First-principles data

monoclinic Mg1 P1 S2 Se1 (space group C2/m) by r2SCAN+rVV10 -> mean Bader basin volume (Mg) 5.9 Å³, mean Bader basin volume (P) 12.0 Å³, mean Bader basin volume (Se) 32.4 Å³, mean Bader basin volume (S) 30.2 Å³